Simulation summary

With r2SCAN+rVV10, we obtain for ordered GeTe0.25Se0.75 (Pmn2_1, no. 31) an electron effective mass along a of 0.28 m_e, an effective electron mass in the c direction of 0.39 m_e and an electron effective mass along the b axis of 0.84 m_e.
Calculations on C12H9Cl2CuN3S (Cc, no. 9) with r2SCAN+rVV10 yield an effective electron mass at 12° to the [10−1] direction of 7.2 m_e, an electron effective mass along the b axis of 8.8 m_e and an effective electron mass at 5° to the [101] direction of 16 m_e.